| Formula | Symmetry | Case | Method | Remark | Lowest optical phonon at the zone centre (negative if imaginary) [cm⁻¹] |
|---|---|---|---|---|---|
| Na₂CuAsS₄ | I4̄2m, no. 121 | fixed Na₂CuSbS₄ cell | HSE06 | - | 64.35 |
| BiSb₃STe₅ | Pm, no. 6 | uniaxially strained by +1.2% along [001] | rVV10 | doubtful: differences from other cells or methods may come from unequal k-meshes, smearings or other settings | 31.40 |
| CrB-type NbB | Cmcm | +1.5% shear strain between [001] and [010] | PBEsol | - | 227.5 |
| Cu3BiS2Te2 | Cmm2 | - | PBEsol | - | -48.48 |